Calculated properties

gas-phase dissociative ionization e⁻ + Mo(MeCp)(CO)2 → Mo(CO)2⁺ + MeCp + 2 e⁻
functional: r2SCAN-D4//ωB97X-D3(BJ)
remark: not checked against measurements
thermochemical threshold energy at 0 K: 11.48 eV

gas-phase dissociative electron attachment e⁻ + SiH(NHtBu)2 → SiH(NHtBu)⁻ + NHtBu
functional: ωB97M-V//ωB97X-D3(BJ)
remark: not checked against measurements
thermochemical threshold energy at 0 K: 2.45 eV

the gas-phase dissociative electron attachment e⁻ + SnMeBr → SnMe⁻ + Br
functional: B2GP-PLYP-D3(BJ)//ωB97X-D3(BJ)
remark: not checked against measurements
thermochemical threshold energy at 0 K: 2.63 eV

the gas-phase dissociative electron attachment e⁻ + AlCl(NH2) → Al(NH2) + Cl⁻
functional: PBE0-D3(BJ)//ωB97X-D3(BJ)
remark: not checked against measurements
thermochemical threshold energy at 0 K: -0.10 eV